Simulation summary

Formula; Symmetry; Case; Functional; Remark; Result
W₃Mo; P2/m; uniaxial strain ε = +0.75% along [100]; EAM (force field); -; "E_strain 1.029 meV atom⁻¹; uniaxial stress (+ tensile, − compressive) 2.742 GPa"
Hf3ZrO8; P-42m; -2.4% biaxial strain in the (001) plane; r²SCAN; -; "E_strain 26.14 meV atom⁻¹; mean in-plane normal stress in the tension-positive convention -15.94 GPa"
Zr₆Al₂CO; C2/m; biaxial ε_∥ = +2.4%, (001) plane; SevenNet-0 (machine-learned potential); -; "E_strain 11.28 meV atom⁻¹; mean in-plane normal stress in the tension-positive convention 4.035 GPa"
Si₆Ge₅Sn; P3m1; uniaxial strain ε = -2% along [0001]; PET-OMat-S (machine-learned potential); -; "E_strain 3.934 meV atom⁻¹; uniaxial stress (+ tensile, − compressive) -2.721 GPa"
Nb2AsP; Cm; +2% uniaxial strain along [001], other dimensions held; PET-OMat-S (machine-learned potential); -; "E_strain 6.012 meV atom⁻¹; uniaxial stress (+ tensile, − compressive) 5.475 GPa"
Li3Cr2Zn3; P4mm; +0.5% biaxial strain in the (001) plane; SevenNet-l3i5 (machine-learned potential); doubtful: it relaxed to a cell whose proportions differ from the given one's by over 8%; "E_strain 0.125 meV atom⁻¹; mean in-plane normal stress in the tension-positive convention 0.262 GPa"
GeSi₄C₄Sn; P3m1; biaxial ε_∥ = +1%, (10-10) plane; MACE-MPA-0 (machine-learned potential); -; "E_strain 1.820 meV atom⁻¹; mean in-plane normal stress in the tension-positive convention 2.129 GPa"
Tl₂Ga₂SeTe₃; Fmm2; uniaxial strain ε = -1.5% along [100]; MACE-MPA-0 (machine-learned potential); -; "E_strain 1.362 meV atom⁻¹; uniaxial stress (+ tensile, − compressive) -0.901 GPa"
ZnAl2O4 spinel; Fd-3m; -1.5% biaxial strain in the (001) plane; PBE; -; "E_strain 3.912 meV atom⁻¹; mean in-plane normal stress in the tension-positive convention -4.134 GPa"
CdHgSeTe; P3m1; biaxial ε_∥ = -1%, (0001) plane; PBE; -; "E_strain 1.557 meV atom⁻¹; mean in-plane normal stress in the tension-positive convention -0.691 GPa"
NiCO₃; R-3c; biaxial ε_∥ = -0.5%, (0001) plane; SevenNet-0 (machine-learned potential); -; "E_strain 0.404 meV atom⁻¹; mean in-plane normal stress in the tension-positive convention -1.397 GPa"
Ba₂FeNbO₆; P4/mmm; uniaxial strain ε = +2.4% along [001]; PET-OMat-S (machine-learned potential); not the ground state; "E_strain 3.571 meV atom⁻¹; uniaxial stress (+ tensile, − compressive) 3.303 GPa"
InGa₄P₃As₂; R3m; biaxial ε_∥ = +2%, (10-10) plane; MACE-MPA-0+D3(BJ) (machine-learned potential); -; "E_strain 7.663 meV atom⁻¹; mean in-plane normal stress in the tension-positive convention 2.690 GPa"
PtNi₃Si₄; Pm; biaxial ε_∥ = +1%, (001) plane; GFN1-xTB (tight binding); doubtful: it relaxed to a cell whose proportions differ from the given one's by over 8%; "E_strain 0.748 meV atom⁻¹; mean in-plane normal stress in the tension-positive convention 0.914 GPa"
SnSiO₄; Cc; uniaxial strain ε = +2.4% along [010]; rigid-ion Morse (force field); doubtful: it relaxed to a cell whose proportions differ from the given one's by over 8%; "E_strain 2.171 meV atom⁻¹; uniaxial stress (+ tensile, − compressive) 1.735 GPa"
CoNiAl; P3m1; -2.25% biaxial strain in (10-10), no Poisson relaxation; EAM (force field); -; "E_strain 16.38 meV atom⁻¹; mean in-plane normal stress in the tension-positive convention -10.35 GPa"